Calculations on LuRhZn₄ (space group F4̄3m, #216) with r2SCAN yield a 3d orbital population per Zn atom (occupied states) of 9.9 and an occupied Zn 3d band centre relative to the VBM of -8.10 eV.
Calculations on ordered Ba₀.₃₇₅Sr₀.₂₅Ca₀.₃₇₅ (space group Immm, #71) with r2SCAN yield an intraband plasma frequency of 1.50 eV, a vF,rms of 3.01 ×10⁵ m/s, a product of resistivity and mean free path of 71.5 ×10⁻¹⁶ Ω m², a lowest Drude plasma frequency of 1.29 eV, a largest principal value of ωp of 1.76 eV and a ρλ product along the best axis of 55.2 ×10⁻¹⁶ Ω m².
Calculations on Ba3Sc2O5Br2 (space group I4/mmm) with r2SCAN+rVV10 yield a B0 of 67 GPa.
With r2SCAN, we obtain for K3MnO3Se (space group R3c) an energy above the convex hull of 23 meV atom⁻¹, an E_coh of 3.82 eV atom⁻¹ and a density ρ of 2.83 g/cm^3.